DFT results

According to DFT-r2SCAN, Ag in dilute solid solution in rhombohedral N2Zr3 (space group R-3c, #167) has a ΔH_sol(Ag on N site) of 3.53 eV, a heat of solution of silver on the nitrogen sublattice at the solubility limit of 3.60 eV and a change in supercell volume on replacing one nitrogen atom with silver of 21.7 Å^3.